Simulation summary

Q: What does ωB97M-V//ωB97X-D3(BJ) give for the gas-phase dissociative ionization e⁻ + Hnacnac → CH3NHC(CH2)CHC(CH3)NCH3⁺ (rearranged) + H + 2 e⁻ (parent molecule: N,N'-dimethyl-2,4-pentanediimine (enamine))?
A: The thermodynamic threshold (T = 0 K) is 10.29 eV.

Q: What does CCSD(T)//ωB97X-D3(BJ) give for the gas-phase dissociative electron attachment e⁻ + GaMe2Br → GaMeBr⁻ + CH3 (remark: not checked against measurements)?
A: The thermodynamic threshold (T = 0 K) is 1.18 eV.

Q: What does CCSD(T)//ωB97X-D3(BJ) give for the gas-phase EI fragmentation pathway TiF(OH)₃ + e⁻ → [TiF(OH)₂]⁺ + OH + 2e⁻ (remark: not checked against measurements)?
A: The thermodynamic threshold (T = 0 K) is 12.56 eV.

Task: estimate the CCSD(T)//ωB97X-D3(BJ) result for the gas-phase dissociative ionization e⁻ + TeO2(OH) → TeO2⁺ + OH + 2 e⁻ (remark: not checked against measurements; spin-contaminated).
Answer: thermodynamic threshold (T = 0 K) 12.32 eV

Task: estimate the CCSD(T)//ωB97X-D3(BJ) result for Cl⁻ production by DEA to gas-phase SiCl₃(NSi₂H₆) with SiCl₂(NSi₂H₆) as the neutral fragment (remark: not checked against measurements).
Answer: thermodynamic threshold (T = 0 K) 1.26 eV

Task: estimate the ωB97M-V//ωB97X-D3(BJ) result for the gas-phase dissociative ionization e⁻ + SiEt(OMe) → Si(OMe) + C2H5⁺ + 2 e⁻ (remark: not checked against measurements).
Answer: thermodynamic threshold (T = 0 K) 11.00 eV

Task: estimate the CCSD(T)//ωB97X-D3(BJ) result for dissociative electron capture by gaseous MoOF₄ to give MoF₄⁻ and atomic oxygen (remark: not checked against measurements; a large triples correction).
Answer: thermodynamic threshold (T = 0 K) 3.47 eV

Q: What does ωB97M-V//ωB97X-D3(BJ) give for the gas-phase dissociative ionization e⁻ + FeCpCl → FeCl + Cp⁺ + 2 e⁻ (remark: not checked against measurements; a ground state's spin is unsure)?
A: The thermodynamic threshold (T = 0 K) is 12.23 eV.

Q: What does PBE0-D3(BJ)//ωB97X-D3(BJ) give for the gas-phase dissociative ionization e⁻ + Se(SiMe3)Cl → SeCl⁺ + SiMe3 + 2 e⁻ (remark: not checked against measurements)?
A: The thermodynamic threshold (T = 0 K) is 12.58 eV.

Q: What does PBE0-D3(BJ)//ωB97X-D3(BJ) give for the appearance of Au⁺ from gas-phase AuS under electron impact (co-products: S + 2 e⁻) (remark: not checked against measurements; includes a large, rough spin-orbit shift)?
A: The thermodynamic threshold (T = 0 K) is 12.03 eV.

Q: What does B2GP-PLYP-D3(BJ)//ωB97X-D3(BJ) give for the gas-phase ion-pair formation e⁻ + HfI(NMe2)3 → Hf(NMe2)3⁺ + I⁻ + e⁻ (remark: not checked against measurements)?
A: The thermodynamic threshold (T = 0 K) is 6.69 eV.

Q: What does PBE0-D3(BJ)//ωB97X-D3(BJ) give for the electron-induced loss of a singly charged iodine cation from gas-phase RuI₂(CO)₃ leaving neutral RuI(CO)₃ and 2 free electrons (remark: not checked against measurements; includes a large, rough spin-orbit shift)?
A: The thermodynamic threshold (T = 0 K) is 12.38 eV.